Calculated properties

Compound, Case, Method, Remark, Result
interface formed by two C54-structured TiSi₂ (001) surfaces separated by a layer of oxygen (6.8 atoms/nm²), "close-packed rows parallel across the stack, lowermost layer listed first, axes a, b, c in order of increasing length", DFT-r2SCAN, an idealized interface; a lower structure may exist, mean Bader charge of the interlayer's O atoms -1.58 e; shortest O-Si distance 1.67 Å; shortest O-Ti distance 1.99 Å
the C11b WSi2(110) / 15.5 O atoms per nm² / C11b WSi2(110) junction, "listed from the bottom up, close-packed rows parallel", DFT-r2SCAN, an idealized interface; a lower structure may exist, mean Bader charge of the interlayer's O atoms -1.65 e; shortest O-Si distance 1.62 Å; shortest O-W distance 1.97 Å
bcc Mo(110) / 44.3 O atoms per nm² / bcc W(110) junction, "bottom layer first, strain at most 0.3%, close-packed rows parallel", DFT-r2SCAN, an idealized interface; a lower structure may exist, mean Bader charge of the interlayer's O atoms -1.13 e; shortest O-Mo distance 1.82 Å; shortest O-W distance 2.00 Å
bcc W(110)/O (15.8 atoms/nm²)/bcc W(110) interface, "bottom-to-top order, close-packed directions parallel", DFT-r2SCAN, an idealized interface, mean Bader charge of the interlayer's O atoms -1.20 e; shortest O-W distance 1.99 Å
interlayer of oxygen (3.2 atoms/nm²) sandwiched between Si-terminated (111) surfaces of fluorite-structure NiSi₂, "bottom layer first, close-packed rows kept parallel, leads in twinned orientation", DFT-r2SCAN, an idealized interface, mean Bader charge of the interlayer's O atoms -1.71 e; shortest O-Si distance 1.62 Å; shortest O-Ni distance 3.22 Å